hybrid DFT (HSE06) predicts that Fe5Ni7 (space group No. 12) (remark: doubtful: the cells may be in different spin or electronic states, so their differences needn't come from the stated change) has a total magnetic moment per atom of 1.7 μ_B/atom.
hybrid DFT (HSE06) gives the point defect Cl_{S} (site 2 of 2) in ordered HgS0.6Se0.4 (space group No. 5) (x_Cl = 16.7%) a calculated E_LUMO − E_HOMO of 0.000 eV.
WC predicts that the chalcopyrite Ga0.5Al0.5As(1 1 0) surface (t_film = 6.0 Å) has a CBM depth below vacuum of 4.9 eV.
BLYP gives the (110) surface of Sr4PbS5 (space group I4/m) (20.0 Å film) (remark: doubtful: it includes the strain energy of another functional's geometry) a surface energy of 0.6 J m⁻².
r2SCAN+SOC predicts that Ba12AlZn2 (space group No. 87) (remark: doubtful: it includes the strain energy of another functional's geometry) has an enthalpy of mixing ΔH_mix from the I4/m end members Ba4Al and Ba4Zn of -2.031 meV/atom.
hybrid DFT (HSE06) predicts that the (100) surface of V7Sn (space group I4/mmm) (8.5 Å film) has a work function Φ of 4.5 eV.
DFT (r2SCAN) gives the Rh8Ni(1 1 0) surface (space group No. 139) (t_film = 16.9 Å) an average nearest-neighbor distance of 2.618 Å, a film thickness (nucleus to nucleus) of 14.93 Å and a shortest interatomic distance of 2.569 Å.
sX-LDA predicts that the ordered Cd0.2Zn0.8Te(0 1 0) surface (space group No. 8) (t_film = 4.3 Å) has a calculated Eg (direct) of 2.802 eV.
DFT (PBEsol) gives the point defect Ca_{Mg} in NiAs-type MgTe (space group No. 194) (site fraction 1/24) a substitution energy of -1.4 eV.
mBEEF predicts that the point defect Y_{Sr} in SrPdAg4 (space group No. 216) (site fraction 1/4) (remark: doubtful: the average over energy may be far from the value at the Fermi level itself, and can even change the other way) has a N(E) within ~0.4 eV of EF of 0.318 states/eV per atom.
optB86b-vdW gives the MnAl(1 1 0) surface (space group No. 221) (t_film = 18.5 Å) a N(E) within ~0.2 eV of EF of 1.038 states/eV per atom, a near-EF spin polarization of -45.76 % and a maximum local spin moment of 3.359 μB.
r2SCAN-L predicts that a neutral S vacancy (next to 2 Cd and 4 Mg) in Mg2Cd2S3Te (space group Cmmm) (32-atom cell) has a N(E) within ~0.4 eV of EF of 0.113 states/eV per atom.